Computed values

PBEsol predicts that a neutral magnesium antisite on the tin site (Mg_Sn) in MgYSn2 [#123] (32-atom supercell, referenced to the pure elements) has a formation energy E_f of 0.39 eV. r2SCAN predicts that a neutral Ag vacancy (site 1 of 4) in Ag2Al [Cm] (36-atom cell, Al-rich) has a formation energy E_f of 0.72 eV. MS0 predicts that a neutral yttrium interstitial (Y_i) in Y4Ag [#87] (25-atom simulation cell, Ag-rich chemical potentials) (remark: doubtful: it includes the strain energy of another functional's geometry) has a formation energy E_f of 2.49 eV. HSE06 predicts that a neutral vacancy on the tantalum sublattice (V_Ta) (site 1 of 2) in a sheet of Ta2W2MoS10 (30-atom supercell, referenced to the pure elements) (remark: doubtful: it includes the strain energy of another functional's geometry) has a formation energy E_f of 7.21 eV. HSE06 predicts that a neutral vacancy on the magnesium sublattice (V_Mg) in MgAu5Al [#123] (28-atom supercell, referenced to the pure elements) (remark: doubtful: it includes the strain energy of another functional's geometry) has a formation energy E_f of 2.16 eV. HSE06 gives a neutral Te vacancy in SrTeO4 [I41/a] (24-atom cell, from the pure elements) (remark: doubtful: two programs disagree under PBEsol) a formation energy E_f of 12.94 eV. HSE06 gives a neutral vacancy on the gold sublattice (V_Au) in NiAu2Zn [#123] (32-atom supercell, referenced to the pure elements) (remark: doubtful: it includes the strain energy of another functional's geometry) a formation energy E_f of 1.16 eV. PBEsol gives a neutral tin interstitial (Sn_i) in Ba2AgZn3Sn4 [#115] (30-atom supercell, referenced to the pure elements) a formation energy E_f of 1.91 eV.